According to HSE06, Y3Lu3WO12 in R3 (remark: doubtful: it includes the strain energy of another functional's geometry) has a mixing energy relative to Y₆WO₁₂ and Lu₆WO₁₂ in the R3̄ structure of 1.036 meV/atom.